| Formula | Case | Functional | Remark | Result |
|---|---|---|---|---|
| wet-chemical Si-H bond oxidation by aqueous H2SO5 in a Si(SiH3)(OH)2-H cluster representing silicon | microsolvated by 3 additional waters, 1 M etchant with its components preassociated, oxidation via a stepwise route | PBE0-D3(BJ)/SMD//B3LYP-D4 | this method missed its lab check; the change with temperature is unreliable | log10 of the Eyring rate per bond in s⁻¹ (80 °C, 1 mol/L of preassociated etchant) 0.4; log10 of the Eyring rate per bond in s⁻¹ (130 °C, 1 mol/L of preassociated etchant) 0.8 |
| the aqueous cleavage of the Si-N bond of SiF3-NHBH2 (a cluster model of SiBN) by HF with H3O⁺ | 3 further explicit waters, etchant at 1 mol/L, its parts already together, associative path | ωB97M-V/C-PCM//B3LYP-D4 | this method missed its lab check; the change with temperature is unreliable; ωB97M-V's Si-N barriers are far below those from measured etch rates | log10 of the Eyring rate per bond in s⁻¹ (80 °C, 1 mol/L of preassociated etchant) 0.1 |
| Si–Ge bond cleavage in Si(GeH3)(OH)F-GeH3 (a cluster model of SiGe) by HF2⁻ in aqueous solution | plus 3 explicit H2O, etchant conc. 1 M, proceeding associatively | r²SCAN-D4/SMD//B3LYP-D4 | this method missed its lab check; the change with temperature is unreliable; the vibrations don't confirm a saddle; ωB97M-V's barriers for Ge and SiGe are far above those from measured etch rates | log10 of the Eyring rate per bond in s⁻¹ (80 °C, 1 mol/L of etchant) 6.4 |
| aqueous cleavage of the Al-O bond of [Al(OH)3-OSi(OH)3]⁻ (a cluster model of a silicate of Al) by water | +3 explicit H2O, pure H2O, hydrolysis | LC-ωPBE-D3(BJ)/SMD//B3LYP-D4 | this method missed its lab check; the change with temperature is unreliable; the metal has fewer neighbors than in many solids, so may react far more easily than its film; the metal may hold too few waters; ωB97M-V's barriers on metals are below measured ones; forms with a further bridge, which can be much lower, were left out | log10 of the Eyring rate per bond in s⁻¹ (80 °C, in pure water) 2.8; log10 of the Eyring rate per bond in s⁻¹ (160 °C, in pure water) 2.9 |
| the aqueous cleavage of the Si-N bond of Si(NH2)F2-N(SiH3)2 (a cluster model of silicon nitride) by H3PO4 with H3O⁺ | 3 further explicit waters, etchant at 1 mol/L, its parts already together, associative path | ωB97M-V/C-PCM//B3LYP-D4 | this method missed its lab check; the change with temperature is unreliable; probably overstates the barrier, as another protonated group would leave first; ωB97M-V's Si-N barriers are far below those from measured etch rates | log10 of the Eyring rate per bond in s⁻¹ (80 °C, 1 mol/L of preassociated etchant) 7.8; log10 of the Eyring rate per bond in s⁻¹ (160 °C, 1 mol/L of preassociated etchant) 8.0 |
| edge-site Si(OH)2-Si bond of a Si10 cluster model of H-terminated Si(100), oxidized in water by a H2O2 + NH3 mixture | microsolvated by 3 additional waters, 1 M etchant with its components preassociated, oxidation via a stepwise route | LC-ωPBE-D3(BJ)/SMD//B3LYP-D4 | this method missed its lab check; the change with temperature is unreliable | log10 of the Eyring rate per bond in s⁻¹ (80 °C, 1 mol/L of preassociated etchant) 1.3 |
| silicon nitride wet-etch step in which water, aided by H3PO4, cleaves the Si-N bond of the model cluster Si(NH2)3-N(SiH3)2 in aqueous solution | plus 3 explicit H2O, etchant conc. 1 M, proceeding associatively | LC-ωPBE-D3(BJ)/SMD//B3LYP-D4 | this method missed its lab check; the change with temperature is unreliable; probably overstates the barrier, as another protonated group would leave first; another of the molecules may react from a side branch more easily; ωB97M-V's Si-N barriers are far below those from measured etch rates | log10 of the Eyring rate per bond in s⁻¹ (80 °C, 1 mol/L of etchant) 3.5; log10 of the Eyring rate per bond in s⁻¹ (160 °C, 1 mol/L of etchant) 5.2 |
| the aqueous cleavage of the Zr-O bond of Zr(OH)3-OZr(OH)3 (a cluster model of ZrO2) by NH2OH (by its O) | 3 further explicit waters, etchant at 1 mol/L, a path on which the metal first binds the new group | r²SCAN-D4/SMD//B3LYP-D4 | this method missed its lab check; the change with temperature is unreliable; the metal has fewer neighbors than in many solids, so may react far more easily than its film; the metal may hold too few waters; ωB97M-V's barriers on metals are below measured ones; forms with a further bridge, which can be much lower, were left out | log10 of the Eyring rate per bond in s⁻¹ (80 °C, 1 mol/L of etchant) 5.7 |